First-principles data

According to r2SCAN+rVV10, monoclinic ScP$_3$O$_9$ [Cc] has a formation energy from the elements of -2.71 eV atom⁻¹.
According to r2SCAN+rVV10, cubic CaSnF$_6$ [Fm-3m] has a K$_0$ of 64 GPa.
According to r2SCAN+D4, rhombohedral Ge$_5$Te$_6$ [R-3m] has a ρ of 6.17 g/cc, an E$_{hull}$ (compound itself excluded from the hull) of 29 meV per atom and a D(E$_F$) of 0.53 per eV per atom.
According to DFT (PBEsol), a (011)-oriented orthorhombic MgCoGa surface [Imma] has a WF of 3.34 eV.
At the r2SCAN meta-GGA level, orthorhombic Mg$_3$Rh$_2$Cu [Cmmm] shows a formation energy from the elements of -0.40 eV atom⁻¹.
According to r2SCAN meta-GGA, a (131)-oriented orthorhombic NiCuAl surface [Cmcm] (ISPIN = 1) has a surface energy per unit area of 1.79 J m-2.
According to r2SCAN meta-GGA, a (11-26)-oriented rhombohedral AlF$_3$ surface has a surface energy per unit area of 1.14 J m-2.
According to the RPA on formation and cohesion (on r2SCAN's orbitals), tetragonal Ti$_4$AlSi$_7$ [I-4m2] has a RPA cohesive energy of 4.89 eV atom⁻¹.
According to r2SCAN meta-GGA, NaAgAl2Se4 [I-4] has a K$_0$ of 46 GPa.
At the r2SCAN meta-GGA level, tetragonal TiW$_7$ [P4/mmm] shows a modulus of elasticity in shear of 134 GPa and a Young's modulus of 347 GPa.
According to r2SCAN meta-GGA, SrV4O9 [P4/n] has a largest local moment of 0.68 μB, a μ_0M_s of 0.00 T and an energy of the lowest non-ferromagnetic order relative to the ferromagnetic state of -5 meV per magnetic atom.
At the r2SCAN+rVV10 level, rhombohedral CaSn$_4$Te$_5$ [R-3m] shows a magnetic moment per atom of 0.00 μB per atom.
At the r2SCAN+U level, Mg3NiO4 [R-3m] shows a theoretical min. direct gap of 4.43 eV.
At the r2SCAN meta-GGA level, tetragonal Ca$_4$P$_2$O [I4/mmm] shows a formation energy from the elements of -1.91 eV atom⁻¹.
According to r2SCAN meta-GGA, monoclinic Ag$_2$MgGeO$_4$ [Pc] has a V/N of 13.8 Å³/atom.
At the r2SCAN meta-GGA level, orthorhombic MgZr$_3$O [Cmcm] shows a formation energy from the elements of -1.14 eV atom⁻¹.
According to HSE06 hybrid DFT, hibonite (CaAl$_{12}$O$_{19}$) has a theoretical electronic band gap of 6.39 eV.
According to r2SCAN+rVV10, rhombohedral Sr$_3$Sc$_4$O$_9$ [R32] has a ρ of 4.49 g/cc, an E$_{hull}$ (compound itself excluded from the hull) of 46 meV per atom and a cohesive energy of 6.61 eV atom⁻¹.
At the r2SCAN+rVV10 level, monoclinic Sc$_2$(SeO$_3$)(SeO$_4$)(TeO$_3$) [P2$_1$/c] shows a modulus of elasticity in shear of 29 GPa and a Young's modulus of 71 GPa.
At the HSE06 hybrid DFT level, BaFe2(SeO3)4 [P2/c] shows a theoretical electronic band gap of 3.50 eV.
At the a test of r2SCAN+U's magnetic order (no splitting calculated) level, A-site-ordered perovskite YCu$_3$Mn$_4$O$_{12}$ [Im-3] (remark: not an altermagnet) shows a mean AM spin splitting at the HSE06 level of 0.000 eV.
According to r2SCAN+rVV10, fluoborite (Mg$_3$(BO$_3$)F$_3$) has a theoretical electronic band gap of 6.40 eV.
At the r2SCAN+U level, a (11-2)-oriented monoclinic Sr$_2$CrSbO$_6$ surface [C2/m] shows an E$_{vac}$ − E$_{VBM}$ of 3.89 eV.
At the r2SCAN meta-GGA level, orthorhombic BaYCuS$_3$ [Cmcm] shows a magnetic moment per atom of 0.00 μB per atom.